Computed values

When orthorhombic CdMn3Ti2O8 (C2221) is calculated with r²SCAN+U, the magnetic moment per atom is 0.0 Bohr magnetons per atom.
When orthorhombic LiSm2YTe5 (Fddd) is calculated with r2SCAN (remark: 4f moments left out), the magnetic moment per atom is 0.0 Bohr magnetons per atom.
When orthorhombic Co6Ni3In14 (C222) is calculated with LDA (remark: the magnetic order is undecided), the magnetic moment per atom is 0.0 Bohr magnetons per atom.
When monoclinic Li3Mo4O5N3 (C2/m) is calculated with r²SCANh, the magnetic moment per atom is 0.0 Bohr magnetons per atom.
When triclinic Ni2InAlO5 (P-1) is calculated with r²SCAN+U, the magnetic moment per atom is 0.0 Bohr magnetons per atom.
We ran r²SCAN+rVV10 on trigonal ordered GaSb0.5As1.5 (P-3m1) and found that its magnetic moment per atom is 0.0 Bohr magnetons per atom.
We ran r2SCAN on YZn4Ge2 (P42/mnm) and found that its magnetic moment per atom is 0.0 Bohr magnetons per atom.
We ran r²SCAN+U on PtAu2CrO6 (P21/c) (remark: the magnetic order is undecided) and found that its magnetic moment per atom is 0.2 Bohr magnetons per atom.
We ran r²SCANh on triclinic niobium dioxide (NbO2) (P-1) (remark: the magnetic order is undecided) and found that its magnetic moment per atom is 0.0 Bohr magnetons per atom.
When tetragonal Nb5Se4 (I4/m) is calculated with r2SCAN, the magnetic moment per atom is 0.0 Bohr magnetons per atom.
We ran r²SCAN+rVV10 on AuSb4P5 (P1) and found that its magnetic moment per atom is 0.0 Bohr magnetons per atom.
When orthorhombic Cu5Sc6VO13 (Pmm2) is calculated with r²SCAN+U (remark: the magnetic order is undecided), the magnetic moment per atom is 0.1 Bohr magnetons per atom.
We ran r2SCAN on Sr3Y2Sb4 (C2/c) and found that its magnetic moment per atom is 0.0 Bohr magnetons per atom.
We ran r²SCAN+rVV10 on monoclinic Pt2CrO7 (P21) and found that its magnetic moment per atom is 0.0 Bohr magnetons per atom.
When monoclinic CoSi2P4 (C2) is calculated with r2SCAN, the magnetic moment per atom is 0.0 Bohr magnetons per atom.
When orthorhombic CuIr2O5 (Pmma) is calculated with r2SCAN, the magnetic moment per atom is 0.0 Bohr magnetons per atom.